Computed values

Within HSE03, tetragonal Ag$_{3}$Cu (No. 123) is found to have a density of electronic states g(E) within roughly 0.2 eV on either side of the Fermi level of 0.236 states/eV per atom and a mean magnitude of the group velocity on the Fermi surface of 13.03 10⁵ m/s.
Within HISS, a neutral Zn vacancy in HfZrZn4 (F-43m) (24-atom cell) is found to have a density of electronic states g(E) within roughly 0.4 eV on either side of the Fermi level of 0.742 states/eV per atom.
monoclinic Sr$_{4}$Ca$_{3}$Zn$_{2}$ (No. 12) was studied in DFT-HSE06, where its density of electronic states g(E) within roughly 0.2 eV on either side of the Fermi level equals 0.913 states/eV per atom.
Within vdW-DF2, the (001) orthorhombic MgSc$_{6}$Ir$_{5}$ surface (No. 71) (20.6 Å film) is found to have a work function Φ of 4.09 eV.
Within DFT-r2SCAN, a freestanding sheet of Hf$_{4}$S$_{4}$Te$_{3}$Se is found to have a harmonic mean of the directional hole effective masses of 0.170 m_0 and an E$_{mix}$ (reference: HfSTe and HfSSe sheets of the same type) of 1.834 meV/atom.
Within DFT-r2SCAN, scandium replacing hafnium (Sc$_\text{Hf}$) in rhombohedral Ti$_{2}$Hf$_{2}$MoC$_{5}$ (No. 166) (1 in 8) is found to have a unit cell dimension a of 3.148 Å, a cell length c of 38.67 Å, an average distance from the dopant site to its 6 nearest neighbors of 2.284 Å and a relative change in mean atomic volume of -0.172 %.
Within rVV10, oxygen replacing sulfur (O$_\text{S}$) in tetragonal Ni$_{5}$GeS$_{2}$ (No. 139) (1 in 8) is found to have a ΔE$_{sub}$ of 0.30 eV.
orthorhombic HfTiS$_{4}$ (No. 74) was studied in DFT-r2SCAN, where its mean atomic volume equals 21.4 Å3/atom.
Within r²SCAN+SOC, a neutral copper vacancy (V$_\text{Cu}$) in hexagonal La$_{2}$CuAl$_{3}$ (No. 194) (36-atom cell, from the pure elements) (remark: doubtful: it includes the strain energy of another functional's geometry) is found to have a formation enthalpy of 1.61 eV.
Rb2TaCl6 (Fm-3m) was studied in PET-MAD-S 1.6 (machine-learned potential), where its frequency of the lowest Γ-point optical mode (negative values denote imaginary frequencies) equals 33.48 cm-1.
orthorhombic CsRb$_{3}$Br$_{4}$F$_{4}$ (No. 38) was studied in mBEEF, where its harmonic mean of the directional hole effective masses equals 2.812 m_0.
Within DFT-HSE06, the (001) tetragonal RhSn$_{4}$ surface (No. 142) (5.8 Å film) is found to have a work function Φ of 4.25 eV.